DFT results

gas-phase dissociative electron attachment e⁻ + SiH3(NEt2) → SiH2(NEt2) + H⁻; B2GP-PLYP-D3(BJ)//ωB97X-D3(BJ) (remark: not checked against measurements); thermodynamic threshold energy at 0 K 3.17 eV
initially bare Ir(111), after adsorbing 7.9 Cl per nm², reaction Cl(g) → Cl(surface), 0.76 nm² cell; RPBE//r²SCAN+rVV10 (remark: r2SCAN+rVV10 missed its lab check); average reaction energy from zero to this coverage -2.36 eV
Σ11 (113)[1-10] symmetric tilt grain boundary of CaF2-structured CoSi2 with substitutional Zn on Co sites, 1.07 solutes per nm² of boundary; PBEsol + Landauer transport (remark: the same calculation in r2SCAN missed its lab check on pure metals' clean boundaries; may not be converged); solute-induced increase in specific grain boundary resistance 0.37 fΩ m²; area-normalized resistance 2.25 fΩ m²; ⟨R⟩, average electron reflection probability 64.5 %; Landauer conductance divided by cross-sectional area 0.2874 ×10¹⁵ S/m²
N vacancy near the interface of SiO2 on the polar faces of GaN, in GaN, 1.3 Å from interface 1 (GaN (0001), Ga face, against SiO2), 4 Ga neighbours; HSE (remark: one site in one model; the defect moves or rebonds away from this site; this method missed its lab check); Fermi contact coupling of 69Ga at the atom carrying the most spin, charge state 0 4007.4 MHz
gaseous aluminium triiodide (AlI3), Al atom (bonded to 3 I), gas phase, single molecule; r²SCAN+rVV10; Al–I bond length 2.45 Å
Si(001)-(2×1), bare except at the reaction site, reaction PH2* → PH* + H* (decomposition of an adsorbed fragment; the group's H moves to a surface Si atom that is two bonds from its site, and its P atom bonds to a surface Si atom that is two bonds from its site) at the two atoms of one dimer (Ge-PH2 and Ge-H), slab model with a 2.36 nm² lateral cell; rev-vdW-DF2//r²SCAN+rVV10 (remark: r2SCAN+rVV10 missed its lab check on barriers; a bare dimer is flat rather than buckled in some state); energy barrier 0.98 eV; activation energy of the reverse reaction 1.17 eV
single Ir atom inserted into an amorphous SiN:H network with 20 at.% H, cell average, taking the minimum-energy configuration from each cell; PBEsol on r²SCAN geometries (remark: not checked against measurements; the glass is a bond-switching model; this method may prefer other sites); (+1/−1) CTL above the VBM 1.48 eV
an N dangling bond (backed by two Si) near the interface of Si3N4 on the polar faces of Al0.25Ga0.75N, 5.2 Å into the amorphous Si3N4 from interface 1, the metal face, (0001), of Al0.25Ga0.75N against Si3N4, total charge 0, reaction: N• + H2 → N-H + H; HISS (remark: one path at one site in one model; not checked against measurements); energy change from the isolated neutral dangling bond and gaseous H2 to the initial state 0.38 eV; ETS relative to neutral DB + H2(g) 1.16 eV; relative energy of the final state (zero: separated neutral dangling bond and H2 gas molecule) 0.20 eV; reaction energy for infinitely separated reactants and products 0.03 eV
gas-phase reaction Si(CH3)3(N(CH3)2) + cyclo[NHSiH2NHSiH2] → Si(CH3)3(cyclo[NSiH2NHSiH2]) + HN(CH3)2, second reactant: a molecular model of a silazane ring of two Si; surface modeled: silicon nitride; PW6B95-D3(BJ)//ωB97X-D3(BJ) (remark: not checked against measurements; a structure keeps a stray imaginary mode); ΔrH(298 K) -29.8 kJ/mol
AlRu (space group Pm-3m), H in an interstitial position (H_i), energetically preferred site, H with 2 Ru and 2 Al neighbors; r²SCAN; minimum H-Ru distance 1.68 Å; minimum H-Al distance 1.83 Å; shortest distance from H to any Ru site of the undistorted host lattice 1.63 Å
Ni_Si at the (112)[1-10] symmetric tilt grain boundary in C11b MoSi2, one Si atom replaced by solute per 0.82 nm² of GB, 2.8 Å from the boundary plane; r²SCAN (remark: not checked against measurements); ΔE_seg from a substitutional site in bulk MoSi2 (negative = attractive) -0.29 eV
dissociation of LaF⁺ into La and F⁺ in the gas phase; ωB97M-V//ωB97X-D3(BJ) (remark: not checked against measurements; includes a large, rough spin-orbit shift; an atom's spin-orbit lowering may be too small); dissociation energy D_0 18.58 eV
CH2C(O)O* → CH2* + CO2* on Cu(111); harmonic transition-state theory on RPBE//rev-vdW-DF2; base-10 logarithm of the forward reaction rate constant in s⁻¹ at 200 °C 6.4; base-10 logarithm of the forward reaction rate constant in s⁻¹ at 300 °C 7.8; base-10 logarithm of the forward reaction rate constant in s⁻¹ at 400 °C 8.8; log10 of the reverse rate constant in s⁻¹ at 300 °C, per site at unit coverages 3.2
outward N diffusion at W(110), 1.8 N atoms/nm², from the lowest-energy site at a depth of 2.15–4.3 Å to the lowest-energy site within 2.15 Å below the surface; r²SCAN+rVV10 on rescaled rev-vdW-DF2 geometries; overall energy barrier without zero-point correction 1.21 eV
Hf (space group P63/mmc), O_i migration, fast-diffusion direction, almost isotropic; r²SCAN + harmonic transition-state theory (remark: this method missed its lab check on diffusivities); common logarithm of the diffusion constant in m² s⁻¹ at 100 °C -36.3; common logarithm of the diffusion constant in m² s⁻¹ at 400 °C -22.9; common logarithm of the diffusion constant in m² s⁻¹ at 800 °C -16.6; apparent activation energy of the diffusion coefficient at 400 °C 2.23 eV; log₁₀ of the diffusivity prefactor in m²/s at 400 °C -6.2
polar orthorhombic (Pca21) ZrO2 with Ti on 6.25% of the cation sites, one Zr30Ti2O64 quasi-random supercell as a single-domain (111) film, equibiaxial strain of -3%, Voigt axes set with 1 on the long axis and 3 on the polarization vector counted from the fluorite structure; GGA-PBEsol (remark: not checked against measurements); C44 82 GPa; C55 94 GPa; C66 131 GPa